Calculated properties

Q: What does r2SCAN+U give for BaCu(SeO₃)₂ in C2/c?
A: The Λ50 (r2SCAN+U phonon BTE, 300 K) is 6.9 nm and the 4-phonon to total scattering rate ratio τ_4ph⁻¹/τ_tot⁻¹ for heat-carrying modes (phonon BTE, r2SCAN+U, 300 K) is 24.2 %.

Q: What does r2SCAN+U give for MgVO3 in Cmcm?
A: The Λ50 (r2SCAN+U phonon BTE, 300 K) is 60.0 nm, the 4-phonon to total scattering rate ratio τ_4ph⁻¹/τ_tot⁻¹ for heat-carrying modes (phonon BTE, r2SCAN+U, 300 K) is 24.6 % and the fraction of bulk lattice thermal conductivity retained at a grain size of 50 nm (300 K, r2SCAN+U) is 51.6 %.

Q: What does r2SCAN+U give for RbNaCoO₃ in C2/c?
A: The Λ50 (r2SCAN+U phonon BTE, 300 K) is 13.8 nm, the 4-phonon to total scattering rate ratio τ_4ph⁻¹/τ_tot⁻¹ for heat-carrying modes (phonon BTE, r2SCAN+U, 300 K) is 10.1 % and the relative increase in r²SCAN+U κph at T = 300 K with isotope scattering switched off is 0.34 %.

Task: estimate the r2SCAN+U result for grattarolaite (Fe3O3(PO4)) in R3m.
Answer: Λ50 (r2SCAN+U phonon BTE, 300 K) 18.3 nm and 4-phonon to total scattering rate ratio τ_4ph⁻¹/τ_tot⁻¹ for heat-carrying modes (phonon BTE, r2SCAN+U, 300 K) 27.9 %

Task: estimate the r2SCAN+U result for BaCaCu2O4 in P4/mmm.
Answer: Λ50 (r2SCAN+U phonon BTE, 300 K) 9.2 nm, 4-phonon to total scattering rate ratio τ_4ph⁻¹/τ_tot⁻¹ for heat-carrying modes (phonon BTE, r2SCAN+U, 300 K) 8.8 % and fraction of bulk lattice thermal conductivity retained at a grain size of 50 nm (300 K, r2SCAN+U) 69.6 %

Task: estimate the r2SCAN+U result for NiO in Fm-3m.
Answer: Λ50 (r2SCAN+U phonon BTE, 300 K) 161.2 nm, 4-phonon to total scattering rate ratio τ_4ph⁻¹/τ_tot⁻¹ for heat-carrying modes (phonon BTE, r2SCAN+U, 300 K) 9.3 % and relative increase in r²SCAN+U κph at T = 300 K with isotope scattering switched off 4.0 %

Task: estimate the r2SCAN+U result for triclinic KGdMo₂O₈.
Answer: Λ50 (r2SCAN+U phonon BTE, 300 K) 7.5 nm, 4-phonon to total scattering rate ratio τ_4ph⁻¹/τ_tot⁻¹ for heat-carrying modes (phonon BTE, r2SCAN+U, 300 K) 16.5 % and relative increase in r²SCAN+U κph at T = 300 K with isotope scattering switched off 0.5 %

Q: What does r2SCAN+U give for ScMoO₂ in C2/c?
A: The Λ50 (r2SCAN+U phonon BTE, 300 K) is 87.7 nm, the 4-phonon to total scattering rate ratio τ_4ph⁻¹/τ_tot⁻¹ for heat-carrying modes (phonon BTE, r2SCAN+U, 300 K) is 8.0 % and the relative increase in r²SCAN+U κph at T = 300 K with isotope scattering switched off is 6.3 %.